Computed values

With r²SCAN+rVV10, we obtain for SiHCl3 adsorbed on β-Si3N4(0001) with 6.0 NH2 and 6.0 NH per nm² (coverage 0.67 per nm², intact) a net Bader charge on the adsorbate of -0.05 e and a vacuum level shift on adsorption of 0.47 eV.